At the DD-RSH-CAM level, an In substitutional on Hf in ferroelectric orthorhombic hafnia (remark: this charge state isn't settled) shows a distance from the In atom to its nearest neighbour, O (charge +1) of 2.03 Å, a displacement of the In atom from the lattice site (charge +1) of 0.29 Å, a distance from the In atom to its nearest neighbour, O (charge -1) of 2.08 Å, a displacement of the In atom from the lattice site (charge -1) of 0.05 Å, a distance from the In atom to its nearest neighbour, O (charge -3) of 2.14 Å and a displacement of the In atom from the lattice site (charge -3) of 0.20 Å. According to ωB97M-V/SMD//B3LYP-D4, OH⁻ attack in aqueous solution that breaks the Si–Si bond of SiH$_2$-Si on a (100)-type edge of a ten-atom silicon cage passivated with hydrogen (with 3 extra explicit water molecules and 1 M etchant, via an associative route) (remark: this method missed its lab check) has a Gibbs energy barrier at 25 °C (largest rise from the reactants or any minimum reached first) of 50.3 kJ/mol, a log10 of the Eyring rate per bond in s⁻¹ (25 °C, 1 mol/L of etchant) of 4.0 and a log10 of the second-order Eyring rate constant per bond in L mol⁻¹ s⁻¹ (25 °C, dilute limit) of 4.0. According to one-shot HSE06 on r2SCAN+rVV10 orbitals and geometries, a free-standing wurtzite (P6_3mc) GaN(0001) slab with 6 cation layers (2×2 supercell, 3 NH$_2$⁻ adsorbed on the positive surface and as many H⁺ on the negative surface per 35 Å² cell) (remark: this method missed its lab check; sensitive to the arrangement of H; the k-mesh can miss a band edge) has an ionisation energy (from the bulk band edge, polarization's positive face) of 6.24 eV and an ionisation energy (from the bulk band edge, polarization's negative face) of 4.82 eV. According to HSE06 on r2SCAN geometries (VASP), Al_C at a single Shockley stacking fault (1SSF) of type (3,1) on (0001) in SiC (silicon carbide) in P6$_3$mc (4H polytype, Zhdanov notation read towards the Si face, charge state -1) (remark: not checked against measurements; uncertain by about 0.005 eV from the potential step across the fault) has a segregation energy (on the site nearest the fault plane, negative if bound, from the bulk's cubic site, from the side of the polar fault on which the guest's energy is lower) of -0.099 eV. According to HSE06 on r2SCAN+rVV10 geometries, Yb-doped polar orthorhombic HfO$_2$ (Pca2₁) with Yb on 18.8% of cation sites and charge-compensating vacancies on 4.69% of O sites (fully relaxed, one Hf$_{26}$Yb$_6$O$_{61}$ SQS, uniform switching through the tetragonal P4_2/nmc structure) (remark: not checked against measurements; the polar phase is strongly distorted; a more distorted form of the stress-free polar phase is lower; the tetragonal structure is distorted; the reversed state isn't stable) has a barrier to reach the tetragonal phase of 21.0 meV per formula unit. At the r²SCAN level, substitutional Ru in W (tungsten) in Im-3m (remark: the same calculation in PBEsol missed its lab check) shows a relaxation volume of -1.9 Å³, a slope of the formation energy with tensile biaxial strain in the (110) plane of 46 meV/% and a slope of the formation energy with tensile strain under uniaxial stress along [100] of 18 meV/%. According to PBE0-D3(BJ)//ωB97X-D3(BJ), gaseous AlCpMe2 (name: (cyclopentadienyl)dimethylaluminium) (remark: not checked against measurements) has a vertical ionization energy of 7.91 eV and an adiabatic ionization energy of 7.77 eV. At the r2SCAN on r2SCAN+rVV10 geometries level, a C atom (bonded to 3 H and O; one of 4 alike) of intact adsorbed Ti(OMe)4 on am-Al$_2$O$_3$ with a surface OH concentration of 7.2 per nm² (adsorbed at an areal density of 0.90/nm²) (remark: one small patch, and a learned potential made the glass; the surface is metastable, as it has a lower form) shows a Bader charge of C (ground state) of 0.49 e, a Bader charge of C (with the core hole, counting its charge) of -0.57 e, an adsorbate's gain of Bader electrons with the core hole (which overstates the charge transfer) of 0.10 and a range of the initial-state C 1s shifts over the like atoms (highest less lowest) of 0.22 eV.